formula  symmetry  theory  remark  highest-frequency Γ mode without LO–TO splitting [cm^-1]
Al2Co6Mn3Sb  P-3m1, trigonal  PET-OMat-S (machine-learned potential)  without LO-TO splitting  340